Calculated properties

Compound	Symmetry	System	Theory	Remark	Result	experimental value
Pb2Be2S3Se	R3m, no. 160	-	PBEsol	-	hole mass (harmonic mean over directions) 0.376 m_e	-
MgLa2SiO6	R-3, no. 148	-	vdW-DF-cx	-	hole mass (harmonic mean over directions) 1.826 m_e	-
RbLi2BrCl2	Immm, no. 71	+1.6% uniaxial strain along [010]	TASK	doubtful	hole mass (harmonic mean over directions) 1.866 m_e	-
K2CdTiO4	I-4, no. 82	+1.12% shear strain between [001] and [110]	r2SCAN+D3(BJ)-ATM	doubtful	hole mass (harmonic mean over directions) 5.951 m_e	-
chrysene (C18H12)	-	-	LDA	-	hole mass (harmonic mean over directions) 1.718 m_e	-
Ag3POS3	Cm, no. 8	-	optB88-vdW	-	hole mass (harmonic mean over directions) 0.716 m_e	-
Tl2NbO3F	I4mm, no. 107	-	PBEsol	-	hole mass (harmonic mean over directions) 0.887 m_e	-
β-SnSe	Cmcm	+3% biaxial strain in the (001) plane, other dimensions held	LDA	doubtful: the gap is so narrow that the bands may be inverted	hole mass (harmonic mean over directions) 0.112 m_e	unstrained SnSe (orthorhombic, Pnma): hole mass 0.15 m_e (density-of-states)
Mg3ZnSe2Te2	Pmm2	-	PBEsol	doubtful	hole mass (harmonic mean over directions) 0.369 m_e	-
β-cristobalite silica	I-42d, no. 122	+4.5% shear strain between [100] and [001]	GLLB-SC	doubtful	hole mass (harmonic mean over directions) 2.192 m_e	-
C8H4As2	P2_1/c, no. 14	-	r2SCAN+D4	-	hole mass (harmonic mean over directions) 1.286 m_e	-
Zn3InAlSe6	R3, no. 146	+3% biaxial strain in the (0001) plane, other dimensions held	r²SCAN	-	hole mass (harmonic mean over directions) 0.515 m_e; median energy of the optical transitions 5.582 eV; energy relative to the unstrained cell 13.22 meV/atom; mean in-plane stress, positive in tension 2.714 GPa	-
Au2CdGeS4	Pmn2_1, no. 31	-0.8% biaxial strain in the (100) plane	r²SCAN	doubtful	hole mass (harmonic mean over directions) 0.777 m_e	-
Bi3SbS3	P2_1/m, no. 11	-	r²SCAN	-	hole mass (harmonic mean over directions) 0.350 m_e	-
C10H34N4Rb2O22P4	P-1	-	rVV10	doubtful	hole mass (harmonic mean over directions) 7.146 m_e	-
Ba2AsH	P4/nmm	-	PBEsol	-	hole mass (harmonic mean over directions) 0.336 m_e; shear modulus (Hill average) 19.55 GPa; Young's modulus (Hill average) 49.70 GPa; elastic constant C11 62.15 GPa; elastic constant C12 24.55 GPa	-